Ru(0001) with one hcp-bound O atom per four top-layer Ru atoms (2×2 periodicity), C atom (in C4F5; bonded to F and C, and to O of the surface) of reacted hexafluorobutadiene (split into F (on Ru) and C4F5 (on O and Ru)), coverage 0.99 × 10¹⁴ cm⁻² by RPBE ΔSCF on r²SCAN+rVV10 geometries (remark: not checked against measurements; other products may be lower) → C 1s XPS chemical shift vs. C bonded to 2 F and C in C4F6 vapor with the adsorbate-free substrate's work function added -3.18 eV
clean RuAl(110) slab, C atom (in C5CrO5; bonded to O and Cr, and to 2 Ru and Al of the surface; one of 2 alike) of reacted Cr(CO)6 (split into C5CrO5 (on Al and Ru) and CO (on Al and Ru)), coverage 1.00 × 10¹⁴ cm⁻² by r²SCAN ΔSCF on r²SCAN+rVV10 geometries (remark: not checked against measurements; other products may be lower) → XPS chemical shift of C 1s vs. C bonded to O and Cr in the free Cr(CO)6 molecule, corrected by adding the adsorbate-free surface's work function -3.83 eV, initial-state part of the C 1s shift (relative to C bonded to O and Cr in gaseous Cr(CO)6, after adding the adsorbate-free surface's work function) -0.62 eV, final-state (screening) part of the C 1s shift (relative to C bonded to O and Cr in gaseous Cr(CO)6, after adding the adsorbate-free surface's work function) -3.21 eV
β-Si3N4(0001) surface with 6.0 NH2 and 6.0 NH groups per nm², C atom (in C13H17HfO; bonded to H, 2 C and Hf; one of 8 alike) of the adsorbed product of the step N-H* + Hf(MeCp)2Me(OMe) → N-Hf(MeCp)2(OMe)* + CH4, coverage 0.67 × 10¹⁴ cm⁻² by HSE06 ΔSCF on r²SCAN+rVV10 geometries (remark: not checked against measurements; the product may have lower forms) → core-level C 1s binding-energy shift (relative to C bonded to H, 2 C and Hf in gaseous Hf(MeCp)2Me(OMe), 1.42, 1.42 and 2.50 Å from its heavy neighbours) -0.99 eV
clean AlN(10-10) slab, C atom (in CH3; bonded to 3 H, and to Al of the surface) of reacted AlMe2Cl (split into CH3AlCl (on Al and N) and CH3 (on Al)), coverage 1.08 × 10¹⁴ cm⁻² by PBEsol ΔSCF on r²SCAN+rVV10 geometries (remark: not checked against measurements; other products may be lower) → C 1s core-electron binding energy shift (ΔCEBE) relative to C attached to 3 H and Al in an isolated (CH3)2AlCl molecule -2.37 eV
amorphous SiO2 with a surface OH density of 4.1 nm⁻², C atom (in C3H9O3Si; bonded to 3 H and O; one of 3 alike) of the adsorbed product of the step O-H* + SiPh(OMe)3 → O-Si(OMe)3* + C6H6, coverage 0.69 × 10¹⁴ cm⁻² by HSE06 ΔSCF on r²SCAN+rVV10 geometries (remark: not checked against measurements; one small patch, and a learned potential made the glass; the surface is metastable, as it has a lower form; the product may have lower forms) → core-level C 1s binding-energy shift (relative to C bonded to 3 H and O in gaseous SiPh(OMe)3) 0.06 eV
bare TiN(100), C atom (bonded to H and 2 C, and to Ti of the surface; one of 2 alike) of intact adsorbed benzaldehyde, coverage 0.86 per nm² by r²SCAN ΔSCF on r²SCAN+rVV10 geometries (remark: not checked against measurements) → core-level C 1s binding-energy shift (relative to C bonded to H and 2 C in gaseous benzaldehyde, 1.39 and 1.39 Å from its heavy neighbours, after adding the adsorbate-free surface's work function) -3.90 eV, initial-state part of the C 1s shift (relative to C bonded to H and 2 C in gaseous benzaldehyde, 1.39 and 1.39 Å from its heavy neighbours, after adding the adsorbate-free surface's work function) -1.32 eV, final-state (screening) part of the C 1s shift (relative to C bonded to H and 2 C in gaseous benzaldehyde, 1.39 and 1.39 Å from its heavy neighbours, after adding the adsorbate-free surface's work function) -2.58 eV
Ir(111)-(2×2) with 0.25 ML of O in fcc sites, C atom (bonded to H, 2 C and Pt, and to Ir of the surface) of intact adsorbed Pt(MeCp)Me3, coverage 0.98 × 10¹⁴ cm⁻² by r²SCAN ΔSCF on r²SCAN+rVV10 geometries (remark: not checked against measurements) → core-level C 1s binding-energy shift (relative to C bonded to H, 2 C and Pt in gaseous Pt(MeCp)Me3, 1.41, 1.43 and 2.33 Å from its heavy neighbours, after adding the adsorbate-free surface's work function) -0.17 eV, initial-state part of the C 1s shift (relative to C bonded to H, 2 C and Pt in gaseous Pt(MeCp)Me3, 1.41, 1.43 and 2.33 Å from its heavy neighbours, after adding the adsorbate-free surface's work function) 1.82 eV, final-state (screening) part of the C 1s shift (relative to C bonded to H, 2 C and Pt in gaseous Pt(MeCp)Me3, 1.41, 1.43 and 2.33 Å from its heavy neighbours, after adding the adsorbate-free surface's work function) -1.99 eV
SiO2/4H-SiC (polar faces, model 4), C atom (bonded to 1 O at 1.47 Å and 3 Si at 1.87 to 1.92 Å; 0.8 Å into the 4H-SiC from the interface at the C face (000-1) of 4H-SiC) in a stack by r²SCAN ΔSCF on HSE06 geometries (remark: atoms' shifts narrowly missed their lab check; one small model of the interface) → C 1s binding energy shift relative to the average inside the 4H-SiC 1.77 eV
HfO2(-111) (monoclinic, clean surface), C atom (bonded to 2 H, C and S) of intact adsorbed EtSH, coverage 0.76 × 10¹⁴ cm⁻² by PBEsol ΔSCF on r²SCAN+rVV10 geometries (remark: not checked against measurements; at best metastable, as a reacted form is lower) → core-level C 1s binding-energy shift (relative to C bonded to 2 H, C and S in gaseous EtSH) -0.69 eV
bare amorphous InGaZnO4, C atom (bonded to 4 C) of intact adsorbed dicobalt hexacarbonyl tert-butylacetylene, coverage 0.86 per nm² by HSE06 ΔSCF on r²SCAN+rVV10 geometries (remark: not checked against measurements; one small patch, and a learned potential made the glass) → core-level C 1s binding-energy shift (relative to C bonded to 4 C in gaseous CCTBA) -0.18 eV
clean Mo(110), C atom (in CO; bonded to O, and to 3 Mo of the surface) of the adsorbed product of the step CoCp(CO)2 → Co(C5H5)(CO)* + CO*, coverage 0.89 × 10¹⁴ cm⁻² by PBEsol ΔSCF on r²SCAN+rVV10 geometries (remark: not checked against measurements; the product may have lower forms) → C 1s core-level shift relative to C bonded to O and Co in gas-phase CoCp(CO)2, after adding the work function of the adsorbate-free surface -3.38 eV
α-Al2O3 [R-3c], C on O's site next to interstitial H, charge +1, atom: C with 1 H at 1.08 Å, 1 O at 1.71 Å and 4 Al at 1.99 to 2.22 Å, part of the defect by r²SCAN ΔSCF (remark: such values missed their lab check; less sure, as charge may have moved towards the hole) → C 1s core-level shift with respect to C_Al in the +1 charge state -7.12 eV, C 1s XPS shift due to final-state effects (referenced to carbon substituting for aluminum in the +1 charge state) -0.33 eV